Simulation summary

| crystal | symmetry | method | remark | ΔH_mix relative to K2Li3I5 (C2/m) and Tl2Li3I5 (C2/m) [meV atom⁻¹] |
|---|---|---|---|---|
| KTlLi3I5 | Cm | revPBE0 | doubtful: it includes the strain energy of another functional's geometry | -0.088 |